Calculated properties

compound; symmetry; system; method; remark; result
Al6Gd2PtSi4; R-3m; -; r²SCAN; -; enthalpy of formation -0.6 eV atom⁻¹
Ag3In(AsO4)2; C2/m; -; r2SCAN + SOC; -; r2SCAN Eg w/ SOC 0.81 eV
AmBa2MoO6; C2/m; -; HSE; -; calculated smallest direct gap 1.26 eV
cubic antiperovskite BrK3O; -; -; r2SCAN+rVV10; -; electron band mass 0.40 m_e
Os2U; P63/mmc; -; r²SCAN; -; "ρ × λ (worst axis) 21.7 ×10⁻¹⁶ Ω m²; transport spin polarization -17 %"
AgIr3Y4; P4/mmm; 193Ir Mössbauer parameters; r²SCAN; -; average isomer shift relative to Ir metal 1.58 mm/s
PdPt2Sr2; C2/c; -; r²SCAN; -; enthalpy of formation -0.8 eV atom⁻¹
AsCa2O7P; Cm; -; r²SCAN; -; "B/G ratio 2.16; longitudinal wave velocity 6.48 km/s; shear wave velocity 3.47 km/s; Debye sound velocity vD 3.87 km/s; Debye temperature (ΘD) 482 K; minimum lattice thermal conductivity κ_min 1.3 W/m-K"
Ba2Po2S2Si; P21/m; -; r2SCAN+rVV10; -; normalized first moment of the occupied S 3p projected density of states about the VBM -2.99 eV
C16H24Br2O8; P-1; -; r2SCAN+rVV10; -; "electron effective mass me* along the c direction 2.8 m_e; electron mass 27° off the [111] direction 42 m_e"
AlCu6Zn2; C2/m; -; r²SCAN; -; "C11 219 GPa; C12 126 GPa; C13 86.0 GPa; C22 179 GPa; C23 119 GPa; C33 225 GPa"
NpS4SnTl2; P2/m; -; r2SCAN+rVV10; -; total magnetic moment per atom 0.0 μ_B/atom
Heusler Co2GeTi; -; -; r²SCAN; metallic, and in good metals electrons carry most of the heat; "electronic thermal conductivity at 300 K from the Wiedemann–Franz law (PBEsol) 17 W/m-K; B/G ratio 2.01; longitudinal wave velocity 6.40 km/s; shear wave velocity 3.50 km/s; Debye sound velocity vD 3.90 km/s; Debye temperature (ΘD) 505 K; minimum lattice thermal conductivity κ_min 1.4 W/m-K"
Cr2O12P3; P21/c; -; r2SCAN+U; -; "minimum P–O interatomic distance 1.51 Å; minimum Cr–O interatomic distance 1.83 Å"
AgCaS3Sc; P21/m; -; r²SCAN; -; "minimum Ag–S interatomic distance 2.46 Å; minimum Sc–S interatomic distance 2.56 Å; minimum Ca–S interatomic distance 2.89 Å"
B2GdOs2; Fddd; -; r²SCAN; -; "d(log moment)/d(log volume) 0.08; bulk modulus under hydrostatic loading 207 GPa"
Cs3S8Sc3Ti; R-3m; -; r2SCAN+rVV10; -; "mean atoms-in-molecules (AIM) charge on Cs 0.80 e; mean atoms-in-molecules (AIM) charge on Sc 1.88 e; mean atoms-in-molecules (AIM) charge on Ti 1.92 e; mean atoms-in-molecules (AIM) charge on S -1.25 e"
Ni4Si; I4/m; -; r²SCAN; -; K0 238 GPa
In3Mg3NiRh2; P-62m; -; r²SCAN; -; ρ × λ (worst axis) 18.4 ×10⁻¹⁶ Ω m²
TmOsB2; Pnma; -; r²SCAN; -; enthalpy of formation -0.7 eV atom⁻¹
GdSe4SiTl; P21; -; r2SCAN+rVV10; -; "principal EFG component Vzz at the Si site -0.85 ×10²¹ V/m²; Si-site field-gradient asymmetry parameter 0.63"
C8H6BCl2N; P-1; -; r2SCAN+rVV10 shifted to the HSE06 gap; -; "principal refractive index at 589 nm (4° from a) 1.68; refractive index at 589 nm normal to the ab plane 2.05; b-axis refractive index at 589 nm 2.17"
CoHf6Sn2; P-62m; -; r²SCAN; -; "small-sphere absorption in water over the 400–700 nm range 15 μm²/μm³; small-sphere absorption in water over the 700–1350 nm range 5.1 μm²/μm³"
AlMg3Pt3; Cmmm; -; r²SCAN; -; "platinum 5d occupation number per atom 9.3; band center ε_5d − EF of occupied Pt states -3.78 eV; aluminum 3p occupation number per atom 2.6; band center ε_3p − EF of occupied Al states -3.88 eV"